First-principles data

When intermetallic RuFeCoGa in P-42m, No. 111 is calculated with HSE06, the calculated energy gap is 0.00 eV. When CaAg2PbSSe3 in P1 (at 2 GPa) is calculated with HSE06, the calculated energy gap is 0.00 eV. When C11H15AgCl2N2O2 in P1 is calculated with evGW0@r2SCAN, the calculated energy gap is 3.06 eV. When CsLaCdSe3 in Cmcm is calculated with HSE06, the calculated energy gap is 3.05 eV. We ran WC on intermetallic Ta3Ru3Pd2 in Pmmm, No. 47 and found that its calculated energy gap is 0.00 eV. We ran PBEsol on HgGeTeO6 in P312, No. 149 (remark: doubtful: two programs disagree under PBEsol) and found that its calculated energy gap is 0.58 eV. When CdBe7S5Se3 in P3m1, No. 156 is calculated with r2SCAN0, the calculated energy gap is 3.78 eV. When NaGaPH in P63mc, No. 186 is calculated with HSE06, the calculated energy gap is 2.83 eV.